Formula & Space group & Theory & Remark & Result \\
\hline
double perovskite Ba$_2$ScTaO$_6$ & #225 & SCAN & doubtful: it includes the strain energy of another functional's geometry & formation energy -3.56 eV atom⁻¹ \\
tetragonal CuIn$_2$SbSe$_2$ & #119 & SOGGA & - & cell volume per atom 27.1 Å3/atom \\
hexagonal Re$_2$MoS$_4$Se$_2$ & #187 & rVV10 & - & ρ 6.842 g/cc; average nearest-neighbour interatomic distance 2.469 Å; lattice constant a 3.336 Å; unit-cell parameter c 19.01 Å; mean distance between the rhenium site and the 6 closest atoms 2.422 Å \\
monoclinic AlTaO$_4$ & #13 & HSE06 & - & calculated energy band gap 5.21 eV \\
rhombohedral CdMg$_3$STe$_3$ & #160 & PET-MAD-S 1.6 (machine-learned potential) & - & K$_0$ 41 GPa \\
rhombohedral AuAlTe$_2$ & #166 & r²SCAN & without LO-TO splitting & maximum zone-center phonon frequency (no LO-TO splitting) 303 cm-1 \\
tetragonal ordered CuGa$_{0.5}$Al$_{1.5}$ & #115 & WC & - & formation energy -0.18 eV atom⁻¹ \\
tetragonal Fe$_2$Co$_3$Pt & #99 & PBEsol+SOC & - & calculated energy band gap 0.00 eV \\